diamond(111):H with one H bonded to every top-layer C, surface C atom (bonded to 3 C, and to Hf of the adsorbate; 0.1 Å above the adsorbate-free surface's top heavy atom) beside the adsorbed product of the step C-H* + HfCl4 → C-HfCl3* + HCl, coverage 1.14 per nm² | r²SCAN+rVV10 (remark: the product may have lower forms) | bond length C-C: 1.55 Å | bond length C-Hf (to the adsorbate): 2.31 Å